Calculated properties

rutile TiO2 (space group P42/mnm), Pd on Ti's site, charge -2, spin 1, about D2h symmetry, nucleus: Ti with 6 O at 1.86 to 2.03 Å, 3.53 Å from the atom with the most spin, mean of 4 alike; PBEsol on HSE06 geometries (remark: hardly checked against measurements for such a metal; much of the isotropic part may be the PAW potential's error; the orbital term is left out, and may be large); isotropic hyperfine parameter a for ⁴⁷Ti 0.75 MHz